Simulation summary

DFT-r2SCAN gives CaTa2O3(PO4)2 (C2/c) a 46 component of the elastic stiffness tensor in Voigt notation of 12.2 GPa.